DFT results

r²SCAN on r²SCAN+rVV10 geometries gives a surface O atom (bonded to 3 Zn, and to Mg of the adsorbate; 1.4 Å below the adsorbate-free surface's top heavy atom) beside the adsorbed product of the step O-H* + MgCp2 → O-Mg(C5H5)* + CpH on wurtzite ZnO(10-10) hydroxylated to 3.0 terminal and 3.0 bridging OH plus 3.0 adsorbed H2O per nm² (surface coverage 0.75 nm⁻²) (remark: the product may have lower forms) a Bader effective charge of oxygen in the ground state of -1.33 e and a Bader charge of O with the core hole (hole charge included) of -0.83 e.
PBEsol ΔSCF on r²SCAN+rVV10 geometries gives a Br atom (bonded to 2 Ga of the surface) of reacted HBr (split into Br (on Ga) and H (on O)) on bare β-Ga2O3 (010) surface (surface coverage 0.73 nm⁻²) (remark: its lab check passed, but had no case like this; the surface is metastable, as it has a lower form; other products may be lower) a Br 3d5/2 binding energy (referenced to the vacuum level of the adsorbate-free surface, calibrated to one measured line) of 75.73 eV.